Calculated properties

With ωB97M-V//ωB97X-D3(BJ), we obtain for gaseous Ti(GeH3)Cl2 (name: dichloro(germyl)titanium) (remark: not checked against measurements; a ground state's spin is unsure) an adiabatic ionization energy (AIE) including structural rearrangement of the cation of 7.94 eV.

Calculations on gaseous PhEt (name: ethylbenzene) with r2SCAN-D4//ωB97X-D3(BJ) yield an IP_ad of 8.44 eV.

Calculations on gaseous La(tBu)Cl (name: (tert-butyl)chlorolanthanum) with ωB97M-V//ωB97X-D3(BJ) (remark: not checked against measurements) yield an adiabatic ionization energy (AIE) including structural rearrangement of the cation of 4.99 eV.

Calculations on gaseous AlH2Br (name: bromodihydridoaluminium) with r2SCAN-D4//ωB97X-D3(BJ) yield an IP_ad of 10.17 eV.

Calculations on gaseous ZnEtCl (name: chloro(ethyl)zinc) with r2SCAN-D4//ωB97X-D3(BJ) (remark: not checked against measurements) yield an IP_ad of 9.35 eV, an EA_adiab of 0.29 eV and a negative-ion vertical detachment energy of 1.31 eV.

With PBE0-D3(BJ)//ωB97X-D3(BJ), we obtain for gaseous In(NEtMe)2 (name: bis(ethylmethylamido)indium) (remark: not checked against measurements; the ion is at best metastable) an IP_ad of 6.03 eV.

Calculations on gaseous ReO2Me (name: methyldioxorhenium) with B2GP-PLYP-D3(BJ)//ωB97X-D3(BJ) (remark: not checked against measurements) yield an IP_ad of 8.76 eV, a VEA of 1.27 eV, an EA_adiab of 1.97 eV and a negative-ion vertical detachment energy of 2.29 eV.

Calculations on gaseous [ZnF2]2 (name: zinc difluoride dimer) with ωB97M-V//ωB97X-D3(BJ) (remark: not checked against measurements) yield an adiabatic ionization energy (AIE) including structural rearrangement of the cation of 12.69 eV, a VEA of 0.77 eV, an EA (adiabatic, to the rearranged anion) of 1.92 eV and an E(neutral) − E(anion) at the rearranged anion geometry of 3.61 eV.

With PBE0-D3(BJ)//ωB97X-D3(BJ), we obtain for gaseous Se(NH2)(NEtMe) (name: amido(ethylmethylamido)selenium) (remark: not checked against measurements; the ion is at best metastable) an IP_ad of 7.13 eV, an adiabatic electron affinity (anion is a weakly bound complex of fragments) of -0.04 eV and a vertical electron detachment energy of the weakly bound anionic fragment complex of 2.09 eV.

Calculations on gaseous Ni(allyl)2 (name: bis(allyl)nickel) with PBE0-D3(BJ)//ωB97X-D3(BJ) (remark: not checked against measurements; the double hybrid and the other functionals disagree) yield an IP_ad of 7.25 eV.

With PBE0-D3(BJ)//ωB97X-D3(BJ), we obtain for gaseous Rh(CO)(NH3) (name: ammine(carbonyl)rhodium) (remark: not checked against measurements; a ground state's spin is unsure) an IP_ad of 6.83 eV.

Calculations on gaseous Ni(vtms)(CO) (name: carbonyl(vinyltrimethylsilane)nickel) with ωB97M-V//ωB97X-D3(BJ) (remark: not checked against measurements) yield an adiabatic ionization energy (AIE) including structural rearrangement of the cation of 6.39 eV.

With PBE0-D3(BJ)//ωB97X-D3(BJ), we obtain for gaseous AlCl2(NSi2H6) (name: dichloro(disilylamido)aluminium) (remark: not checked against measurements) an IP_ad of 9.28 eV, an EA_adiab of 1.29 eV and a negative-ion vertical detachment energy of 2.58 eV.

Calculations on gaseous BClI2 (name: chlorodiiodoborane) with CCSD(T)//ωB97X-D3(BJ) (remark: not checked against measurements) yield an adiabatic ionization energy (AIE) including structural rearrangement of the cation of 9.41 eV, a VEA of 0.60 eV, an EA_adiab of 1.10 eV and a negative-ion vertical detachment energy of 1.91 eV.

Calculations on gaseous Co(SiCl3) (name: (trichlorosilyl)cobalt) with PBE0-D3(BJ)//ωB97X-D3(BJ) (remark: not checked against measurements; a ground state's spin is unsure) yield an adiabatic ionization energy (AIE) including structural rearrangement of the cation of 7.88 eV, an EA_adiab of 1.62 eV and a negative-ion vertical detachment energy of 1.85 eV.

Calculations on gaseous SbCl2(NHMe) (name: dichloro(methylamido)antimony) with PBE0-D3(BJ)//ωB97X-D3(BJ) (remark: not checked against measurements; the ion is at best metastable) yield an IP_ad of 8.52 eV.

Calculations on gaseous Cp (name: cyclopentadienyl radical) with CCSD(T)//ωB97X-D3(BJ) yield an IP_ad of 8.39 eV and an EA_adiab of 1.81 eV.

With r2SCAN-D4//ωB97X-D3(BJ), we obtain for gaseous SiCl4 (name: silicon tetrachloride) an IP_ad of 11.12 eV.

With r2SCAN-D4//ωB97X-D3(BJ), we obtain for gaseous IrI (name: iridium monoiodide) (remark: not checked against measurements; includes a large, rough spin-orbit shift; the ion may have a lower form) an IP_ad of 8.46 eV.

Calculations on gaseous NiBr(NH2) (name: amidobromonickel) with CCSD(T)//ωB97X-D3(BJ) (remark: not checked against measurements; a ground state's spin is unsure) yield an IP_ad of 9.46 eV.

With ωB97M-V//ωB97X-D3(BJ), we obtain for gaseous SnOF (name: fluorooxotin) (remark: not checked against measurements; a ground state's spin is unsure) an IP_ad of 10.23 eV.

Calculations on gaseous CHF2 (name: difluoromethyl radical) with r2SCAN-D4//ωB97X-D3(BJ) yield an IP_ad of 8.82 eV.

With PBE0-D3(BJ)//ωB97X-D3(BJ), we obtain for gaseous Zr(NH2)(NMe2) (name: amido(dimethylamido)zirconium) (remark: not checked against measurements; a ground state's spin is unsure) an IP_ad of 5.60 eV, a VEA of 0.32 eV and an EA_adiab of 0.43 eV.

With B2GP-PLYP-D3(BJ)//ωB97X-D3(BJ), we obtain for gaseous Rh(CO)2(NO) (name: dicarbonyl(nitrosyl)rhodium) (remark: not checked against measurements) an IP_ad of 8.76 eV.

Calculations on gaseous AlMe2(iPr) (name: isopropyldimethylaluminium) with r2SCAN-D4//ωB97X-D3(BJ) yield an IP_ad of 7.63 eV.

Calculations on gaseous CH3C(O)CHC(CF2)OH with ωB97M-V//ωB97X-D3(BJ) (remark: not checked against measurements) yield an IP_ad of 7.98 eV.

With r2SCAN-D4//ωB97X-D3(BJ), we obtain for gaseous CHF=CF (name: 1,2-difluorovinyl radical) (remark: a ground state's spin is unsure) an IP_ad of 9.88 eV.

With ωB97M-V//ωB97X-D3(BJ), we obtain for gaseous SiCl3SiClSiCl3 (remark: not checked against measurements) an adiabatic ionization energy (AIE) including structural rearrangement of the cation of 7.40 eV.

With PBE0-D3(BJ)//ωB97X-D3(BJ), we obtain for gaseous Mo(CO)4(N2) (name: tetracarbonyl(dinitrogen)molybdenum) (remark: not checked against measurements) an IP_ad of 8.11 eV, a VEA of 1.62 eV, an EA_adiab of 1.84 eV and a negative-ion vertical detachment energy of 2.00 eV.

Calculations on gaseous ZnEt(nPr) (name: ethyl(propyl)zinc) with B2GP-PLYP-D3(BJ)//ωB97X-D3(BJ) (remark: not checked against measurements) yield an IP_ad of 8.02 eV.

Calculations on gaseous GeClBr3 (name: tribromochlorogermane) with B2GP-PLYP-D3(BJ)//ωB97X-D3(BJ) (remark: not checked against measurements) yield an IP_ad of 10.36 eV, a VEA of 1.12 eV, an EA_adiab of 2.16 eV and a negative-ion vertical detachment energy of 3.36 eV.

Calculations on gaseous AlF2(NH2) (name: amidodifluoroaluminium) with PBE0-D3(BJ)//ωB97X-D3(BJ) (remark: not checked against measurements) yield an IP_ad of 10.10 eV, an EA_adiab of 0.41 eV and a negative-ion vertical detachment energy of 1.39 eV.